Formula  Symmetry  Theory  Formation energy [eV/atom]
La₁₁CrNi₃Ge₆  Cm  PBE  -0.6
AuAgI2  R3m  PET-OMat-S (machine-learned potential)  -0.2